Calculated properties

Q: What does r2SCAN give for orthorhombic Al₂Ga₂N₂PSb (Amm2, no. 38)?
A: The average distance from Al to its 2 nearest neighbors is 1.987 Å.